DFT results

Task: estimate the r2SCAN+D3(BJ)+SOC result for CuAl2AsS2 (space group I-4m2).
Answer: electron effective mass 0.34 m₀

Task: estimate the SCAN+rVV10 result for Ba2AuAs (space group R-3m).
Answer: electron effective mass 0.27 m₀

Task: estimate the optB88-vdW result for LiTaTe2 (space group P63/mmc).
Answer: electron effective mass 0.47 m₀

Q: What does DFT-HSE06 give for AgCuCdSnSe₃S (space group P1)?
A: The electron effective mass is 0.10 m₀.